Simulation summary

When a near-interface O vacancy in a-Al₂O₃/β-Ga₂O₃(-201) (at a depth of 1.0 Å in amorphous Al₂O₃ from interface 2, 3-fold coordinated by Al) is calculated with TASK (remark: one site in one model; a metastable level in HSE06; the same calculation in HSE06 missed its lab check), the ε(+1/0) − E_VBM(β-Ga₂O₃) is 3.53 eV.